DFT results

## hydroxylated monoclinic ZrO₂ (-111) surface with a bridging OH density of 4.5 nm⁻², reaction O-H* + MoO2Cl2 → O-MoO2Cl* + HCl at a full inhibitor layer of aniline (bound by aniline + OH* → C6H6N* + H2O; 2.3 per nm²), less one molecule per cell,, cell footprint 1.33 nm²
rev-vdW-DF2//r2SCAN+rVV10 results
remark: not checked against measurements
energy of the separated products relative to the separated reactants: -0.67 eV

## Ta(OMe)5 adsorbed on α-cristobalite SiO2(101) with 4.9 single silanols per nm², molecular adsorption, coverage 0.61 nm⁻²
r2SCAN+rVV10 results
net Bader charge of the adsorbate: 0.03 e
adsorption-induced vacuum level shift: -0.31 eV

## TiN(111), with a full layer of O in the places of the next N, and H on one O in three, Si atom (in C6H19N2Si, which has no bond to the surface; bonded to 2 N and 2 C) of reacted SiMe2(NMe2)2 (turned into C6H19N2Si (with H from the slab, with no bond to the surface)), coverage 1.08 per nm²
r2SCAN on r2SCAN+rVV10 geometries results
remark: an idealized termination; other products may be lower
ground-state Bader charge of Si: 2.91 e

## vacancy-compensated Sc-doped Pca2₁ Hf₀.₅Zr₀.₅O₂, Sc on 6.25% of cation sites and vacancies on 1.56% of O sites, polar-phase (111) in-plane lattice, ε∥ = +2%, this phase in its lowest-energy epitaxial orientation, single quasirandom Hf₁₅Zr₁₅Sc₂O₆₃ supercell
DFT (LDA) results
remark: not checked against measurements
min(apc, bpc, cpc): 5.033 Å
intermediate edge length of the pseudocubic cell: 5.062 Å
longest edge of the pseudocubic cell: 5.226 Å

## CF₃⁻ formation from C₃F₈ by gas-phase DEA with loss of neutral C₂F₅, parent molecule: octafluoropropane
PBE0-D3(BJ)//ωB97X-D3(BJ) results
remark: not checked against measurements
thermochemical threshold Eth(0 K): 2.18 eV

## the reaction IrCl(CO)* → Ir(CO)* + Cl* on Ir(111)
harmonic transition-state theory on optB88-vdW//rev-vdW-DF2 results
remark: the same calculation in rev-vdW-DF2 missed its lab check on barriers
log10(kf/s⁻¹) at 200 °C: 6.0
log10(kf/s⁻¹) at 300 °C: 7.3
log10(kf/s⁻¹) at 400 °C: 8.2
log10 of the reverse rate coefficient in s⁻¹ per surface site at 300 °C, for unit coverages of the reacting species: 11.0

## Ni in place of one Rh atom in the top plane of the stepped Rh(211) surface
BEEF-vdW on rescaled rev-vdW-DF2 geometries results
remark: the same calculation in rev-vdW-DF2 missed its lab check on pure metals
E_f(Ni_Rh) referenced to solid Rh and FM bulk Ni: -0.09 eV
solute segregation energy (zero at the corresponding site 4.5 Å deep, negative where this site is more stable): -0.30 eV

## antipolar orthorhombic (Pbca) HfO2 with La on 6.25% of the cation sites and compensating vacancies on 1.56% of the O sites, with the dopants filling adjacent cation planes in turn, normal to the polar phase's c axis, Hf₃₀La₂O₆₃ supercell, zero stress
HSE06 on r2SCAN+rVV10 geometries results
remark: not checked against measurements
total energy difference with respect to the polar Pca2_1 polymorph: -11.7 meV per formula unit

## free pair of neutral potassium and gallium atoms, lowest state found, impact parameter b = 0, vs. Ecm
scalar-relativistic PBE0 results
remark: not checked against measurements
internuclear separation at closest approach for E = 1 eV: 2.247 Å
internuclear separation at closest approach for E = 3 eV: 1.966 Å
internuclear separation at closest approach for E = 10 eV: 1.608 Å
internuclear separation at closest approach for E = 30 eV: 1.299 Å
internuclear separation at closest approach for E = 100 eV: 0.989 Å
internuclear separation at closest approach for E = 300 eV: 0.730 Å

## amorphous phase of In-Ga-Zn-O with 4:1:1 cation stoichiometry, In atom (with a share of the trapped electrons; neighbours O at 2.11, 2.14, 2.26 and 2.35 Å; H at 2.25 Å; nearest metal In at 2.90 Å; 1.99 Å from the defect) at an O vacancy holding one H (charge -1; as H on metal; the missing O was bonded to 4 In; nearest metals In at 1.8 Å, In at 2.0 Å, In at 2.6 Å, In at 2.8 Å and In at 3.4 Å)
DFT (r2SCAN) results
remark: such values missed their lab check, which had only other elements; a learned potential made the glass; it may ionize in a larger cell; metals trap two of the electrons, and in HSE06 such forms are almost never as stable as charge +1; the sign means little, as η is near 1
¹¹⁵In nuclear quadrupole coupling constant (C_Q): 109 MHz
electric field gradient asymmetry parameter: 0.98

## adsorbed CH₃CCH₂ on the Mo–Si-terminated t-MoSi₂(110) surface (t = tetragonal)
rev-vdW-DF2 results
shortest adsorbate-to-substrate C–Si bond distance: 1.87 Å
shortest adsorbate-to-substrate C–Mo bond distance: 2.31 Å
shortest adsorbate-to-substrate H–Mo bond distance: 2.00 Å
longest C-H bond length in the adsorbate: 1.19 Å
maximum C–C bond distance in the adsorbate: 1.50 Å

## hydroxylated α-Al2O3(0001), with 15.3 bridging OH per nm², band of the Mo-F stretch of F bonded to Mo (mixed with the bend of OH bonded to two Al; the higher in wavenumber of 2 such; one mode per cell) at the reacting site after the step O-H* + MoF6 → O-MoF5* + HF, 1.4 nm² cell
DFT (PBEsol) results
remark: the product may have lower forms
average length of the stretching bonds: 1.869 Å